Calculated properties

[r²SCAN] tetragonal La₂PdO₂ (space group I4/mmm, no. 139): distance between the nearest lanthanum and oxygen atoms = 2.36 Å, distance between the nearest lanthanum and palladium atoms = 3.45 Å
[r²SCAN] NbFe4Ru (space group F-43m): closest Fe–Fe contact distance = 2.40 Å, distance between the nearest iron and ruthenium atoms = 2.82 Å, distance between the nearest niobium and iron atoms = 2.82 Å